DFT results

r2SCAN predicts that EuAuGe (No. 44) has a Vzz(Ge) of 7.16 ×10²¹ V/m², an EFG asymmetry parameter η at the Ge site of 0.00, a modulus of the germanium nuclear quadrupole coupling e²Qq/h of 33.9 MHz and a highest NQR transition frequency for Ge of 5.65 MHz.
r2SCAN+rVV10 predicts that BaPb2GeCl8 (No. 10) has a Vzz(Ge) of 4.30 ×10²¹ V/m², an EFG asymmetry parameter η at the Ge site of 0.29, a modulus of the germanium nuclear quadrupole coupling e²Qq/h of 20.4 MHz and a highest NQR transition frequency for Ge of 3.37 MHz.
r2SCAN+U predicts that KMnPuBr6 (P-31c) has a Vzz(K) of -0.34 ×10²¹ V/m², an EFG asymmetry parameter η at the K site of 0.24, a modulus of the potassium nuclear quadrupole coupling e²Qq/h of 0.493 MHz, a highest NQR transition frequency for K of 0.249 MHz, a Vzz(Mn) of -0.26 ×10²¹ V/m² and an EFG asymmetry parameter η at the Mn site of 0.51.
r2SCAN gives CaZrPt (No. 129) a Vzz(Ca) of -1.85 ×10²¹ V/m², an EFG asymmetry parameter η at the Ca site of 0.00, a modulus of the calcium nuclear quadrupole coupling e²Qq/h of 1.83 MHz, a highest NQR transition frequency for Ca of 0.391 MHz, a Vzz(Zr) of 5.21 ×10²¹ V/m² and an EFG asymmetry parameter η at the Zr site of 0.00.
r2SCAN+rVV10 gives RaSrBr4 (No. 166) a Vzz(Ra) of -1.27 ×10²¹ V/m², an EFG asymmetry parameter η at the Ra site of 0.00, a Vzz(Sr) of -0.69 ×10²¹ V/m², an EFG asymmetry parameter η at the Sr site of 0.00, a modulus of the strontium nuclear quadrupole coupling e²Qq/h of 5.07 MHz and a highest NQR transition frequency for Sr of 0.845 MHz.
r2SCAN gives SrRuRhAs2 (No. 119) a Vzz(Sr) of -3.40 ×10²¹ V/m², an EFG asymmetry parameter η at the Sr site of 0.00, a modulus of the strontium nuclear quadrupole coupling e²Qq/h of 25.0 MHz, a highest NQR transition frequency for Sr of 4.17 MHz, a Vzz(Ru) of 0.51 ×10²¹ V/m² and an EFG asymmetry parameter η at the Ru site of 0.00.
r2SCAN predicts that La2Pt4ZnAs3 (P-4m2) has a Vzz(La) of -2.12 ×10²¹ V/m², an EFG asymmetry parameter η at the La site of 0.69, a modulus of the lanthanum nuclear quadrupole coupling e²Qq/h of 10.5 MHz, a highest NQR transition frequency for La of 2.15 MHz, a Vzz(Zn) of 0.18 ×10²¹ V/m² and an EFG asymmetry parameter η at the Zn site of 0.00.
r2SCAN gives Rb2Be(SO4)2·2H2O (P21/c) a Vzz(Be) of -0.084 ×10²¹ V/m², an EFG asymmetry parameter η at the Be site of 0.17, a modulus of the beryllium nuclear quadrupole coupling e²Qq/h of 0.107 MHz and a highest NQR transition frequency for Be of 0.054 MHz.
r2SCAN gives Ca3Pd3Tl2Pb (No. 38) a Vzz(Tl) of 4.16 ×10²¹ V/m², an EFG asymmetry parameter η at the Tl site of 0.71, a Vzz(Pb) of -16.6 ×10²¹ V/m² and an EFG asymmetry parameter η at the Pb site of 0.50.
r2SCAN+U predicts that Cs2UI4Br2 (No. 2) has a Vzz(Cs) of -0.95 ×10²¹ V/m², an EFG asymmetry parameter η at the Cs site of 0.41, a modulus of the cesium nuclear quadrupole coupling e²Qq/h of 0.079 MHz, a highest NQR transition frequency for Cs of 0.017 MHz, a Vzz(Br) of 9.07 ×10²¹ V/m² and an EFG asymmetry parameter η at the Br site of 0.50.
r2SCAN+rVV10 predicts that Cs3Hg2CdCl9 (No. 164) has a Vzz(Cd) of 0.191 ×10²¹ V/m² and an EFG asymmetry parameter η at the Cd site of 0.00.
r2SCAN predicts that Pr2Co2SiC (No. 71) has a Vzz(C) of -2.85 ×10²¹ V/m² and an EFG asymmetry parameter η at the C site of 0.22.
r2SCAN gives Na3Ca2AuO6 (No. 12) a Vzz(Ca) of 3.00 ×10²¹ V/m², an EFG asymmetry parameter η at the Ca site of 0.23, a modulus of the calcium nuclear quadrupole coupling e²Qq/h of 2.96 MHz and a highest NQR transition frequency for Ca of 0.631 MHz.
r2SCAN predicts that NdCr4Al8 (No. 139) has a Vzz(Cr) of -3.04 ×10²¹ V/m², an EFG asymmetry parameter η at the Cr site of 0.45, a modulus of the chromium nuclear quadrupole coupling e²Qq/h of 11.0 MHz and a highest NQR transition frequency for Cr of 5.70 MHz.
r2SCAN predicts that CsAgAlF6 (No. 62) has a Vzz(Al) of 1.70 ×10²¹ V/m², an EFG asymmetry parameter η at the Al site of 0.19, a modulus of the aluminum nuclear quadrupole coupling e²Qq/h of 6.02 MHz and a highest NQR transition frequency for Al of 1.79 MHz.
r2SCAN gives TiNbC2 (No. 123) a Vzz(Ti) of -0.20 ×10²¹ V/m², an EFG asymmetry parameter η at the Ti site of 0.00, a modulus of the titanium nuclear quadrupole coupling e²Qq/h of 1.20 MHz, a highest NQR transition frequency for Ti of 0.257 MHz, a Vzz(Nb) of -1.18 ×10²¹ V/m² and an EFG asymmetry parameter η at the Nb site of 0.00.
r2SCAN+rVV10 predicts that Ni(ClO4)2 (No. 148) has a Vzz(Ni) of -1.03 ×10²¹ V/m², an EFG asymmetry parameter η at the Ni site of 0.00, a modulus of the nickel nuclear quadrupole coupling e²Qq/h of 4.02 MHz, a highest NQR transition frequency for Ni of 2.01 MHz, a Vzz(Cl) of -3.40 ×10²¹ V/m² and an EFG asymmetry parameter η at the Cl site of 0.00.
r2SCAN predicts that Zn3SiAs4 (Pmn21) has a Vzz(Si) of -0.42 ×10²¹ V/m² and an EFG asymmetry parameter η at the Si site of 0.72.
r2SCAN predicts that PtAuSb (No. 12) has a Vzz(Sb) of -2.99 ×10²¹ V/m², an EFG asymmetry parameter η at the Sb site of 0.93, a modulus of the antimony nuclear quadrupole coupling e²Qq/h of 39.3 MHz and a highest NQR transition frequency for Sb of 10.5 MHz.
r2SCAN gives Y3MgO (No. 221) a Vzz(Y) of -2.01 ×10²¹ V/m², an EFG asymmetry parameter η at the Y site of 0.00, a Vzz(Mg) of 0.00 ×10²¹ V/m² and a Vzz(O) of 0.00 ×10²¹ V/m².
r2SCAN predicts that Y2Pd4InSn3 (No. 115) has a Vzz(Y) of 2.69 ×10²¹ V/m², an EFG asymmetry parameter η at the Y site of 0.41, a Vzz(In) of -6.60 ×10²¹ V/m², an EFG asymmetry parameter η at the In site of 0.00, a modulus of the indium nuclear quadrupole coupling e²Qq/h of 123 MHz and a highest NQR transition frequency for In of 20.5 MHz.
r2SCAN+U gives Ni2(SO4)3 (No. 148) a Vzz(S) of 1.77 ×10²¹ V/m², an EFG asymmetry parameter η at the S site of 0.20, a modulus of the sulfur nuclear quadrupole coupling e²Qq/h of 2.96 MHz and a highest NQR transition frequency for S of 1.49 MHz.
r2SCAN predicts that BaCu2Si (No. 63) has a Vzz(Ba) of 18.6 ×10²¹ V/m², an EFG asymmetry parameter η at the Ba site of 0.93, a modulus of the barium nuclear quadrupole coupling e²Qq/h of 106 MHz, a highest NQR transition frequency for Ba of 60.2 MHz, a Vzz(Cu) of 3.78 ×10²¹ V/m² and an EFG asymmetry parameter η at the Cu site of 0.24.
r2SCAN predicts that TiCu5 (No. 65) has a Vzz(Ti) of 1.89 ×10²¹ V/m², an EFG asymmetry parameter η at the Ti site of 0.03, a modulus of the titanium nuclear quadrupole coupling e²Qq/h of 11.3 MHz and a highest NQR transition frequency for Ti of 2.42 MHz.
r2SCAN predicts that Ca3In12Sn (No. 123) has a Vzz(Sn) of 5.81 ×10²¹ V/m² and an EFG asymmetry parameter η at the Sn site of 0.00.
r2SCAN gives Gd16Ir4In4O (No. 216) a Vzz(In) of 9.32 ×10²¹ V/m², an EFG asymmetry parameter η at the In site of 0.02, a modulus of the indium nuclear quadrupole coupling e²Qq/h of 174 MHz, a highest NQR transition frequency for In of 29.0 MHz, a Vzz(O) of -0.10 ×10²¹ V/m² and an EFG asymmetry parameter η at the O site of 0.67.
r2SCAN+rVV10 predicts that Ca5PbBr12 (No. 12) has a Vzz(Pb) of 6.41 ×10²¹ V/m² and an EFG asymmetry parameter η at the Pb site of 0.00.
r2SCAN predicts that MgZr5In4 (No. 123) has a Vzz(Mg) of -1.36 ×10²¹ V/m², an EFG asymmetry parameter η at the Mg site of 0.00, a modulus of the magnesium nuclear quadrupole coupling e²Qq/h of 6.54 MHz and a highest NQR transition frequency for Mg of 1.96 MHz.
r2SCAN+rVV10 gives elpasolite Cs2LiYBr6 a Vzz(Cs) of 0.00 ×10²¹ V/m², a Vzz(Li) of 0.00 ×10²¹ V/m², a Vzz(Y) of 0.00 ×10²¹ V/m², a Vzz(Br) of 10.0 ×10²¹ V/m², an EFG asymmetry parameter η at the Br site of 0.00 and a modulus of the bromine nuclear quadrupole coupling e²Qq/h of 74.8 MHz.
r2SCAN+rVV10 predicts that Rb2SnIBr5 (I4mm) has a Vzz(I) of 55.1 ×10²¹ V/m², an EFG asymmetry parameter η at the I site of 0.00, a modulus of the iodine nuclear quadrupole coupling e²Qq/h of 917 MHz and a highest NQR transition frequency for I of 275 MHz.
r2SCAN predicts that TaNbO4 (I41md) has a Vzz(Ta) of 9.21 ×10²¹ V/m², an EFG asymmetry parameter η at the Ta site of 0.44, a modulus of the tantalum nuclear quadrupole coupling e²Qq/h of 706 MHz, a highest NQR transition frequency for Ta of 148 MHz, a Vzz(Nb) of -2.05 ×10²¹ V/m² and an EFG asymmetry parameter η at the Nb site of 0.42.
r2SCAN+rVV10 predicts that RbAuI2Cl2 (No. 14) has a Vzz(Rb) of -3.20 ×10²¹ V/m², an EFG asymmetry parameter η at the Rb site of 0.33, a modulus of the rubidium nuclear quadrupole coupling e²Qq/h of 10.3 MHz, a highest NQR transition frequency for Rb of 5.26 MHz, a Vzz(I) of 84.9 ×10²¹ V/m² and an EFG asymmetry parameter η at the I site of 0.12.